We ran LAK ΔSCF on r2SCAN geometries on the O atom (of those within 4 Å) whose 1s level changes most at interstitial H (charge -1) in amorphous In-Ga-Zn oxide (In:Ga:Zn = 10:1:1) (remark: not checked against measurements; a learned potential made the glass; without the cell's charged background, about 0.2 eV higher per unit of positive charge; some sites include a lasting rearrangement of the glass; most sites probably have a lower form) and found that its mean shift in O 1s core-electron binding energy (ΔCEBE) across 15 sites, measured from the oxygen average in the defect-free film is -0.13 eV, its XPS binding-energy shift of O 1s from the oxygen average in the defect-free film (lowest value among 15 sites) is -0.87 eV, its O 1s core-level binding energy shift relative to the O average in the defect-free film (maximum over 15 sites) is 0.78 eV, its O 1s core-level shift (CLS) averaged over the 6 sites with 3 In as bonded neighbours and referenced to the mean O binding energy in the defect-free film is -0.55 eV, its mean O 1s binding-energy shift of the 4 sites coordinated by 3 In and 1 Ga, referenced to the mean for O in the defect-free film is 0.20 eV and its O 1s core-level shift (CLS) averaged over the 3 sites with 4 In as bonded neighbours and referenced to the mean O binding energy in the defect-free film is 0.22 eV.